Computed values

## 4H-SiC (space group P63mc), Sc-for-Si substitution adjacent to a Ti-for-Si substitution, 4H polytype, charge 0, spin 1/2, on the quasi-cubic site of Si and the quasi-cubic site of Si, about C1 symmetry, nucleus: C with 4 Si at 1.90 to 1.93 Å, 3.19 Å from the atom with the most spin
HSE results
¹³C hyperfine tensor eigenvalue with the smallest absolute value: 1.79 MHz
middle principal component of the carbon-13 HFC tensor (ordered by magnitude): 2.19 MHz
largest-magnitude principal component of the carbon-13 HFC tensor: 11.7 MHz
core-polarization correction to the ¹³C Fermi-contact hyperfine coupling: -3.45 MHz

## C (space group Fd-3m), substitutional Y, charge +2, spin 3/2, about C3v symmetry, nucleus: C with 4 C at 1.51 to 1.57 Å and 1 Y at 2.39 Å, 1.51 Å from the atom with the most spin, mean of 3 alike
HSE results
remark: the ground state is unsure
¹³C hyperfine tensor eigenvalue with the smallest absolute value: -2.79 MHz
middle principal component of the carbon-13 HFC tensor (ordered by magnitude): -5.32 MHz
largest-magnitude principal component of the carbon-13 HFC tensor: -5.42 MHz
core-polarization correction to the ¹³C Fermi-contact hyperfine coupling: 0.12 MHz